{"compound": "PdTe4V", "system": "two-dimensional (2D) nanosheet", "method": "HISS", "largest single-site spin moment (m_max) [Bohr magnetons]": 1.655}